DFT (LDA) gives a freestanding sheet of GeAsSe an electron affinity of 4.26 eV.
r²SCAN+SOC gives YPt2Cu in I4/mmm a density of states within about 0.2 eV of the Fermi level of 0.308 states/eV per atom and a mean Fermi velocity of 6.484 10⁵ m/s.
HSE06+BSE predicts that KTlCl4 in I4_1/a has a binding energy of the lowest direct exciton of 1.389 eV and an energy of the lowest bright exciton of 2.352 eV.
PET-OMat-S (machine-learned potential) predicts that neutral Va_{Ru} in RuNiCuAl3 in P3m1 (36-atom supercell, referenced to the pure elements) has a formation energy of 1.12 eV.